Computed values

## Mo growth on Mo(110) by thermal ALD with sequential exposures to MoF$_5$ and AlH$_3$(N(CH$_3$)$_3$), doses: 10 Pa for 2 s then 100 Pa for 10 s, with 5 s purges
a mean-field microkinetic model on rev-vdW-DF2 (worse than guessing on published processes) results
remark: this model missed its lab check; some by-products' volatility is assumed; saturation is unsure, as dense layers rebuild the surface; by-products leave only because the model's crowding weakens their binding; the cycles deposit an excess of the co-reactant's metal, off the film's composition, with solid MoC favoured; the co-reactant alone keeps depositing its own metal; the outcome rests on a by-product's vapour pressure, which is very unsure; the cycles swing, perhaps falsely, and their mean is taken
net Mo growth per cycle (300 °C): 0.17 atoms/nm²